m-ZrO2(-111), hydroxylated with 4.5 μ2-OH per nm², bearing the product of O-H* + MoOF4 → O-MoOF3* + HF, reaction MoOF3* + H2 → MoHOF2* + HF, lateral cell area 1.33 nm², under 10 Pa of gas
functional: transition-state theory on rev-vdW-DF2//r2SCAN+rVV10
remark: not checked against measurements; includes a rearrangement of the surface; the saddle may be that of another motion
Arrhenius activation energy of the reaction from the adsorbed state at 250 °C: 1.26 eV
log10 of the first-order rate constant for reaction of the adsorbed species, in s⁻¹, at 250 °C: 0.2

OH-terminated amorphous HfO2 (6.7 OH nm⁻²), reaction O-H* + ZrCp(NMe2)3 → O-Zr(C5H5)(NMe2)2* + HNMe2 (ZrCp(NMe2)3 = (cyclopentadienyl)tris(dimethylamido)zirconium) at a full inhibitor layer of butanethiol (bound by BuSH + OH* → C4H9S* + H2O; 3.3 per nm²), less one molecule per cell,, lateral cell area 1.19 nm², under 10 Pa of gas
functional: transition-state theory on HSE06-D3(BJ)//r2SCAN+rVV10
remark: not checked against measurements; an unconfirmed saddle; one patch of a glass that a learned potential made; with estimated vibrations
Arrhenius activation energy of the reaction from the adsorbed state at 250 °C: 0.39 eV
log10 of the first-order rate constant for reaction of the adsorbed species, in s⁻¹, at 250 °C: 6.7
log k_b (base 10, backward reaction, s⁻¹) at 250 °C: 6.4
log10 of the probability of reaction per gas-surface collision at 250 °C: -3.1

OH-terminated amorphous SiO2 (4.1 OH nm⁻²), reaction [C8H17O3P]H* + Hf(NMe2)4 → [C8H17O3P]Hf(NMe2)3* + HNMe2 (Hf(NMe2)4 = tetrakis(dimethylamido)hafnium) at a full inhibitor layer of octylphosphonic acid (bound by OctPO3H2 + OH* → PC8H18O3* + H2O; 4.1 per nm²), lateral cell area 1.45 nm², under 10 Pa of gas
functional: transition-state theory on rev-vdW-DF2//r2SCAN+rVV10
remark: not checked against measurements; one patch of a glass that a learned potential made; the slab has a lower form; with estimated vibrations
Arrhenius activation energy of the reaction from the adsorbed state at 250 °C: 2.18 eV
log10 of the first-order rate constant for reaction of the adsorbed species, in s⁻¹, at 250 °C: -11.1
log10 of the probability of reaction per gas-surface collision at 250 °C: -24.9

bare Ru(0001), reaction Co(CO)3(NO) → Co(CO)2(NO)* + CO* at a full inhibitor layer of (dimethylamino)trimethylsilane (bound by SiMe3(NMe2) → SiC5H14N* + ½ H2; 1.9 per nm²), 1.57 nm² cell, gas at 10 Pa
functional: transition-state theory on r2SCAN+rVV10
remark: not checked against measurements; from a constrained structure, not a true saddle; the inhibitors move aside, over an unknown barrier; the top may be a constrained point on the way into the layer; with estimated vibrations
Arrhenius activation energy of the reaction from the adsorbed state at 250 °C: 0.43 eV
log10 of the pre-exponential factor for the reaction from the adsorbed state in s⁻¹ at 250 °C: 10.6
log10 of the first-order rate constant for reaction of the adsorbed species, in s⁻¹, at 250 °C: 6.5
log k_b (base 10, backward reaction, s⁻¹) at 250 °C: -23.1
log10 of the probability of reaction per gas-surface collision at 250 °C: -7.4